Cs₇B₁₂H₁₂ (space group R3̄m); r²SCAN; volume: 25.7 Å³/atom
γ-In2Se3 (space group P61), temperature: 300; GGA-PBEsol; lattice thermal conductivity along c at 300 K by the Boltzmann equation in PBEsol: 1.04 W/(m K); vs experiment: In2Se3 (α1, hexagonal): thermal conductivity 1.05 W/(m K) (300 K, lattice part)
rock-salt SnAs (space group Fm-3m), (110) surface; r²SCAN; surface energy: 0.51 J/m2
HgIn (space group P4/mmm); r2SCAN+rVV10; formation energy: 0.01 eV/atom
AgCuRh₂O₄ (space group P6̄m2); r2SCAN+U; volume: 12.2 Å³/atom
SiS₂ (silicon disulfide) (space group Pna2₁); r2SCAN+rVV10; density: 2.38 g/cm³; energy above competing phases: 33 meV/atom; cohesive energy: 4.38 eV/atom; vs experiment: SiS2 (Ibam): cohesive energy 4.21 eV per atom (heats of formation); SiS2 (orthorhombic, Ibam): density 2.04 g/cm³
AlB₂ (aluminum diboride) (space group I4₁/amd); r²SCAN; volume: 8.3 Å³/atom
LuNiSi (space group Pnma); r²SCAN; bulk modulus: 131 GPa
BaOs₂Si₂ (space group I4/mmm); r²SCAN; net magnetic moment: 0.00 μB/atom
orthorhombic manganese germanium nitride; r²SCAN; volume: 11.8 Å³/atom
HgAsP (space group P4₁2₁2), temperature: 300; r²SCAN; share of the heat-carrying phonons' scattering that is by four-phonon collisions at 300 K by the Boltzmann equation in r2SCAN: 19.3 %; free path beyond which half of the heat is carried at 300 K by the Boltzmann equation in r2SCAN: 58.2 nm
OsSi₂ (osmium disilicide) (space group P4/mmm); r²SCAN; bulk modulus: 206 GPa
GaTeI (space group Pnnm); HSE06+D3; formation energy: -0.48 eV/atom
CaSb₂Te₄ (space group R3̄m), temperature: 600, bands: hse06, carriers: holes, doping: 19; strained cells' levels (r2SCAN, without spin-orbit coupling); holes' deformation potential: 4.8 eV
BCT-zinc(II) oxide; r2SCAN, Reuss's bound at 300 K; Reuss bulk modulus at 300 K by r2SCAN: 130.4 GPa; vs experiment: ZnO (P63mc): bulk modulus 143.6 GPa (ultrasonics)
CaTa2O6 (space group Pbcn); HSE06, on the structure from r2SCAN, of the electrons alone, at long wavelengths; birefringence in HSE06: 0.084; refractive index in HSE06: 1.961